Calculated properties

At the PBEsol level, cubic CsRb2As (Fm-3m) shows a harmonic mean of the directional hole effective masses of 0.752 mₑ, a modulus of rigidity (Hill average) of 7.15 GPa, an aggregate Young's modulus Y (VRH) of 18.35 GPa, an elastic stiffness coefficient c11 of 19.20 GPa and an elastic stiffness coefficient c12 of 11.51 GPa.
At the PBEsol level, monoclinic Rb2ThAu2Te4 (C2/m) (remark: doubtful) shows a harmonic mean of the directional hole effective masses of 0.311 mₑ.